Calculated properties

With HSE06+D3(BJ), we obtain for ordered Al2Se1.5S1.5 in Cm, No. 8 (-1% axial strain in the [001] direction) a lowest zone-center optical phonon frequency (negative if imaginary) of 53.69 cm-1.
With HSE06, we obtain for Ti4Rh in R-3m (remark: doubtful: it includes the strain energy of another functional's geometry) an E_f of -0.43 eV/atom.
With MACE-MPA-0 (machine-learned potential), we obtain for ZrAuAl in P-6m2 a lowest zone-center optical phonon frequency (negative if imaginary) of 87.77 cm-1.
With r2SCAN, we obtain for Mo3Rh2Co in P-6m2, No. 187 (at p = 2 GPa) a lowest zone-center optical phonon frequency (negative if imaginary) of 67.30 cm-1.
With AM05, we obtain for ZrPd3Si2 in P6/mmm, No. 191 an average volume per atom of 15.6 A^3/atom.
With BEEF-vdW, we obtain for Pt3Cd in P4/mmm, No. 123 a lowest zone-center optical phonon frequency (negative if imaginary) of 64.54 cm-1.
With r2SCAN, we obtain for Ga3AlN3P in R3m (+1% biaxial strain in the (0001) plane) a strain along the (0001) plane normal of -0.447 %.
With r2SCAN, we obtain for ordered Cd0.6Hg0.4Se in I-4m2, No. 119 (-1% axial strain in the [100] direction) a lowest zone-center optical phonon frequency (negative if imaginary) of 16.18 cm-1.
Calculations on RaSrMgMoO6 in F-43m with HSE06 yield a polycrystalline Poisson's ratio ν (Hill average) of 0.257, a polycrystalline P-wave velocity of 5.931 km/s, a transverse acoustic velocity vT in polycrystalline form of 3.391 km/s and an elastic-constant Debye temperature TD of 476.4 K.
With LDA, we obtain for MgTl2Se4 in P-42m, No. 111 (constrained to the MgIn2Se4 lattice) a calculated Eg (direct) of 0.229 eV.
Calculations on BaSrZn2SiAl in P3m1 with r2SCAN+SOC yield an E_f of -0.35 eV/atom.
Calculations on ordered Sc0.625Ga0.375N in R-3m, No. 166 with PET-MAD-S 1.6 (machine-learned potential) yield a C44 of 100.2 GPa, a polycrystalline Poisson's ratio ν (Hill average) of 0.272, a polycrystalline P-wave velocity of 8.415 km/s, a transverse acoustic velocity vT in polycrystalline form of 4.710 km/s and an elastic-constant Debye temperature TD of 711.5 K.